| formula | symmetry | system | functional | remark | result |
|---|---|---|---|---|---|
| GeAs5 | #12 | - | hybrid DFT (HSE06) | - | atomic volume 19.4 Å3/atom |
| (11-20)-oriented CoMnGe surface | #194 | slab thickness = 4.0 Å | DFT (PBEsol) | doubtful | density of states N(E) averaged over approximately EF ± 0.2 eV 0.961 states/eV per atom; spin polarisation in the vicinity of the Fermi level 7.88 % |
| Zr2Nb3Fe | R-3m | Ru substituting for Fe, 1 in 4 | DFT (PBEsol) | - | density of states N(E) averaged over approximately EF ± 0.4 eV 0.926 states/eV per atom |
| (001)-oriented sodium borohydride surface | #137 | slab thickness = 11.6 Å | hybrid DFT (HSE06) | - | calculated smallest direct gap 7.028 eV |
| (100)-oriented AgRuSrP surface | #129 | slab thickness = 7.9 Å | hybrid DFT (HSE06) | - | density of states N(E) averaged over approximately EF ± 0.2 eV 0.333 states/eV per atom |
| CuSrNaF6 | #149 | neutral F-site vacancy (V_F), 27-atom host supercell | DD-r²SCANH | doubtful | calculated largest Eg near the Fermi energy 6.053 eV |
| Cd5S2Se3 | #119 | neutral Cd-site vacancy (V_Cd) (next to 4 Se), pure-element reservoirs, 30-atom supercell | PET-OMat-S (machine-learned potential) | - | formation energy 3.20 eV |
| ScInSe2 | R3m | (11-20) surface, 3.8 Å film | r²SCAN+SOC | - | ionisation energy 5.70 eV |
| (100)-oriented PdCs2S2 surface | #36 | slab thickness = 7.4 Å | DFT (PBEsol) | - | surface energy γ 0.54 J/m^2 |
| ZnBa2Si2O7 | #15 | H incorporated on the O sublattice (H_O) (site 4 of 4), substituted fraction x = 1/14 | r²SCAN-L | doubtful: it includes the strain energy of another functional's geometry | substitution energy 5.89 eV |
| MgZn5S2Se4 | Cm | neutral Zn vacancy (site 1 of 5), 24-atom cell | hybrid DFT (HSE06) | doubtful: the moment doesn't fit the electron count, so bands are partly filled on this k-mesh | calculated largest Eg near the Fermi energy 2.033 eV; calculated HOMO-LUMO energy gap ΔEHL 0.000 eV; cell spin magnetic moment 1.75 μB; maximum spin magnetic moment on a single atom 0.326 μB |
| (110)-oriented GaCuHfSc surface | #216 | slab thickness = 4.6 Å | hybrid DFT (HSE06) | - | maximum spin magnetic moment on a single atom 0.343 μB |